Rh2MnIn [P4/mmm] was studied in PET-OMat-S (machine-learned potential), where its heat of formation equals -0.31 eV per atom.
Experiment gives InN (wurtzite, P63mc) a density of 6810 kg/m³ (300 K). rock-salt indium(III) nitride [Fm-3m, No. 225] was studied in r2SCAN, where its mass density equals 8.443 g/cm³, its nearest-neighbor distance averaged over all atoms equals 2.331 angstrom, its lattice constant a equals 4.662 angstrom and its minimum In–neighbor distance d<sub>min</sub> equals 2.331 angstrom.
Within evGW0@r2SCAN, Ba<sub>2</sub>Bi<sub>2</sub>O<sub>7</sub> [C2/m, No. 12] (-1.2% biaxial strain in the (010) plane) is found to have a calculated lowest direct bandgap of 3.471 eV.
Within PBEsol, Zr<sub>4</sub>O<sub>2</sub>SbS [P-6m2, No. 187] (+1.5% shear strain between [0001] and [1-100]) is found to have a calculated E<sub>gap</sub> of 0.00 eV.
Within B1WC, YBO<sub>2</sub>Se [Cmc2<sub>1</sub>, No. 36] (+1.2% uniaxial strain along [010]) is found to have a calculated lowest direct bandgap of 3.876 eV.
V<sub>2</sub>WFe<sub>2</sub> [R-3m, No. 166] was studied in PBEsol, where its transverse sound velocity v<sub>t</sub> of the polycrystalline aggregate equals 3.253 km s⁻¹ and its Debye temperature from elastic constants equals 466.4 K.
ordered Mg<sub>0.5</sub>Cd<sub>0.5</sub>BeTe<sub>2</sub> [P3m1, No. 156] was studied in PBEsol, where its heat of formation equals -0.39 eV per atom.
Within LDA, HgSbTe<sub>2</sub> [Amm2, No. 38] is found to have a calculated E<sub>gap</sub> of 0.00 eV.